DFT results

When a v(O) center in rutile tin dioxide (charge +2, atom: Sn with 5 O at 1.97 to 2.05 Å, 2.3 Å from the defect) is calculated with PBEsol ΔSCF on r²SCAN geometries (remark: such values missed their lab check, which had only other elements), the binding-energy shift of the Sn 3d photoemission peak from its position in the defect-free material is 1.10 eV.

When Li(Zn)-Sn(Ga) in IGZO in P2/m (Ga and Zn ordered in rows, charge 0, atom: Sn with 5 O at 1.97 to 2.08 Å, part of the defect) is calculated with HSE06 ΔSCF on r²SCAN geometries (remark: such values missed their lab check, which had only other elements), the ΔEB(Sn 3d) relative to Sn_Ga (q = +1) is -0.48 eV.